alpha-PdBi2; DFT (PBE); density 11.09 g/cm³; energy above competing phases -32 meV/atom; cohesive energy 3.16 eV/atom; states at Fermi level 0.39 per eV per atom; vs experiment: density 11.65 g/cm³ (α, X-ray density)
cubic NaBa2AgH6 [Fm-3m]; r2SCAN meta-GGA; density 4.66 g/cm³; energy above competing phases 48 meV/atom; cohesive energy 2.60 eV/atom
trigonal MnV6O7 [P-3m1]; r2SCAN+U; density 5.26 g/cm³; energy above competing phases 67 meV/atom; states at Fermi level 0.22 per eV per atom
monoclinic BiF5 [C2/c]; r2SCAN+D4; density 5.94 g/cm³; energy above competing phases 7 meV/atom; vs experiment: BiF5 (I4/m): density 5400 kg/m³ (298 K)
trigonal SnSiTe3 [P-31m]; r2SCAN+rVV10; density 5.59 g/cm³; energy above competing phases -29 meV/atom; cohesive energy 3.35 eV/atom; states at Fermi level 0.40 per eV per atom
monoclinic Ca3CoTc4O12 [Pm]; r2SCAN+U; density 5.61 g/cm³; energy above competing phases 26 meV/atom
trigonal Rb3Lu2Cl9 [P-3m1]; r2SCAN+rVV10; density 3.78 g/cm³; energy above competing phases 18 meV/atom; cohesive energy 4.21 eV/atom
ZnSb2O6 [P42/mnm]; r2SCAN meta-GGA; density 6.60 g/cm³; energy above competing phases -123 meV/atom; cohesive energy 4.23 eV/atom; vs experiment: density 6.75 g/cm³ (tetragonal, C4 type)
cubic NaFeO2 [Fd-3m]; r2SCAN+U; density 2.46 g/cm³; vs experiment: NaFeO2 (phase not stated): density 4.05 g/cm³
rhombohedral Sc4Be3Ge4 [R3m]; r2SCAN meta-GGA; density 4.56 g/cm³; cohesive energy 4.58 eV/atom; states at Fermi level 0.347 per eV per atom
orthorhombic Lu2Mn2O5 [Cmcm]; r2SCAN+U; density 8.21 g/cm³
PdICl [P21/c]; r2SCAN+rVV10; density 5.49 g/cm³; energy above competing phases 15 meV/atom; cohesive energy 2.88 eV/atom
monoclinic BaCrRuH6 [C2/c]; r2SCAN meta-GGA; density 4.09 g/cm³; energy above competing phases 64 meV/atom; cohesive energy 3.16 eV/atom
tetragonal LaOsBH [P4/nmm]; r2SCAN meta-GGA; density 8.86 g/cm³; energy above competing phases 72 meV/atom; cohesive energy 5.67 eV/atom; states at Fermi level 0.53 per eV per atom
triclinic Mg2Mn3Si5N10 [P1]; r2SCAN meta-GGA; density 3.88 g/cm³; energy above competing phases 74 meV/atom; cohesive energy 5.32 eV/atom
Pb9C36ClF17 [P1]; r2SCAN+rVV10; density 5.52 g/cm³; energy above competing phases 48 meV/atom; cohesive energy 6.15 eV/atom; states at Fermi level 0.00 per eV per atom